| Crystal | Space group | Case | Theory | Result |
|---|---|---|---|---|
| ordered Na<sub>0.5</sub>Li<sub>0.5</sub>O | P6<sub>3</sub>/mmc | - | r2SCAN-L | directional harmonic mean hole mass ⟨1/m<sub>h</sub>*⟩⁻¹ 1.612 m₀ |
| HfZr3Ti2N6 | P-3m1 | - | DFT-PBEsol | elastic constant C<sub>33</sub> 454.5 GPa; elastic constant C<sub>44</sub> 211.0 GPa; Poisson's ratio (Voigt–Reuss–Hill average) 0.241; polycrystalline P-wave velocity 7.931 km/s; polycrystalline shear wave velocity 4.630 km/s; Debye temperature from elastic wave velocities 689.3 K |
| ordered Ge<sub>0.8</sub>Sn<sub>0.1</sub>Si<sub>0.1</sub> | Cm | - | GFN1-xTB (tight binding) | V/N 25 Å³/atom |
| Rb<sub>2</sub>AuH<sub>5</sub> | I4mm | under biaxial strain of +3.6% in the (001) plane, other dimensions fixed | HISS+SOC | lowest optical phonon frequency at Γ (imaginary shown as negative) 55.88 cm^-1 |